According to OFR2, a W-on-Bi substitution in Ag2SnBiTe4 (P2/m) (1 out of 4) (remark: doubtful: it includes the strain energy of another functional's geometry) has an energy of substitution of 2.14 eV.

At the r2SCAN+D3(BJ)-ATM level, a Ge-on-Si substitution in Ti3SiN2 (P63/mmc) (1 out of 8) shows an energy of substitution of 0.12 eV.

According to DFT-PBEsol, a Ru-on-Fe substitution in FeCo2 (P-3m1) (1 out of 12) has an energy of substitution of 0.82 eV.

At the DFT-PBEsol level, a Ba-on-Rb substitution in RbKAuSb (P21/m) (1 out of 8) shows an energy of substitution of -0.19 eV.

At the DFT-PBEsol level, Sc substituting for Pd in L12 FePd3 (Pm-3m) (1 in 24) shows an energy of substitution of -1.71 eV.

At the DFT-PBEsol level, Pt substituting for Ir (next to 12 Ir) in RuIr3 (P-6m2) (1 in 27) shows an energy of substitution of 0.20 eV.

According to PET-OMat-S (machine-learned potential), a Mn-on-Cd substitution (site 2 of 3) in MgCdS2 (P3m1) (1 out of 9) has an energy of substitution of 0.09 eV.

At the DFT-r2SCAN level, a Ti-on-Zr substitution (site 4 of 4) in Zr4VCN4 (Cm) (1 out of 12) shows an energy of substitution of 0.27 eV.

At the DFT-HSE06 level, a Sb-on-Si substitution in Mn5Si3-type pentatitanium trisilicide (1 out of 18) shows an energy of substitution of 0.90 eV.

At the DFT-HSE06 level, a P-on-As substitution (next to 1 Ga and 3 In) in In2GaAlAs4 (Pm) (1 out of 16) shows an energy of substitution of -0.07 eV.

At the DFT-r2SCAN level, a Sn-on-Bi substitution (8-fold site) in BaCaZnBi2 (Cmc21) (1 out of 12) shows an energy of substitution of 0.90 eV.

At the optPBE-vdW level, a Ru-on-Ge substitution in Hf3Ge2 (P4/mbm) (1 out of 12) (remark: doubtful: it includes the strain energy of another functional's geometry) shows an energy of substitution of 1.12 eV.

At the HSE06+D3(BJ) level, a Lu-on-Ta substitution (site 1 of 2) in 6R-tantalum disulphide (1 out of 8) shows an energy of substitution of -1.34 eV.

At the SevenNet-l3i5 (machine-learned potential) level, Cu substituting for Ni (3-fold site) in Ti4NbNi3Ge4 (Pm) (1 in 6) shows an energy of substitution of 0.72 eV.

At the DFT-HSE06 level, a Si-on-Ga substitution (site 2 of 2) in InGa4Te7 (Pmn21) (1 out of 8) (remark: doubtful: the run may have ended in a false, metastable or unconverged electronic or spin state) shows an energy of substitution of 0.58 eV.

According to DFT (LDA), a Sn-on-Al substitution in ZrRhAl2 (P4/mmm) (1 out of 16) (remark: doubtful: it includes the strain energy of another functional's geometry) has an energy of substitution of 0.73 eV.

At the DFT-HSE06 level, Bi substituting for Sb in La5Ni2Sb (Fmmm) (1 in 4) (remark: doubtful: it includes the strain energy of another functional's geometry) shows an energy of substitution of 0.47 eV.

At the SevenNet-l3i5+D3(BJ) (machine-learned potential) level, Pb substituting for In in ZnInAlTe4 (I-4) (1 in 8) shows an energy of substitution of 0.55 eV.

According to PET-OMat-S (machine-learned potential), a Ga-on-Cd substitution (site 2 of 5) in Cd5ZnS3Te3 (Cm) (1 out of 15) has an energy of substitution of 0.68 eV.

At the MACE-MPA-0 (machine-learned potential) level, Te substituting for Nb in GdNbO4 (C2/c) (1 in 4) shows an energy of substitution of 6.32 eV.

At the r2SCAN-L level, a Sb-on-Ge substitution (site 2 of 8) in Co3Ni5Ge8 (Pm) (1 out of 16) (remark: doubtful: it includes the strain energy of another functional's geometry) shows an energy of substitution of 0.32 eV.

According to PET-OMat-S (machine-learned potential), Pt substituting for Ir in Ir2Ni8Zn (C2/m) (1 in 6) has an energy of substitution of -0.12 eV.

At the r2SCAN+SOC level, Sn substituting for Sb (next to 4 Ga) in Ga2AlSb3 (P31m) (1 in 18) (remark: doubtful: it includes the strain energy of another functional's geometry) shows an energy of substitution of 0.68 eV.

At the vdW-DF level, Sc substituting for Ta in L12 TaIr3 (Pm-3m) (1 in 8) (remark: doubtful: it includes the strain energy of another functional's geometry) shows an energy of substitution of -0.41 eV.